When a neutral Be atom on Ga's site in H-covered GaN(000-1) (H on three top atoms in four, 1.05 nm² cell) is calculated with r²SCAN+rVV10 (remark: the polar slab has an unscreened field), the Bader charge of the Be atom in the second atomic layer is 1.73 e, the beryllium Bader charge, fourth atomic layer is 1.74 e and the Bader charge of Be in the fifth subsurface layer is 1.73 e.